{"compound": "K3BiO4", "space_group": "P-1", "system": "neutral O interstitial, 32-atom cell, μ_i = μ_i(pure element)", "method": "DFT-r2SCAN", "formation energy [eV]": 0.55}
{"compound": "ordered PbSe0.375Te0.625", "space_group": "Pmm2", "system": "neutral missing Te atom (site 2 of 3), 32-atom cell, μ_i = μ_i(pure element)", "method": "DFT (LDA)", "remark": "doubtful: it includes the strain energy of another functional's geometry", "formation energy [eV]": 2.30}
{"compound": "ZrTi4VN6", "space_group": "P1", "system": "neutral missing N atom (next to 5 Ti and 1 V), 36-atom cell, μ_i = μ_i(pure element)", "method": "DFT-PBEsol", "formation energy [eV]": 2.61}
{"compound": "MgZnIn4O8", "space_group": "R3m", "system": "neutral O vacancy (next to 3 In and 1 Zn), 28-atom cell, from the pure elements", "method": "SevenNet-0 (machine-learned potential)", "formation energy [eV]": 4.05}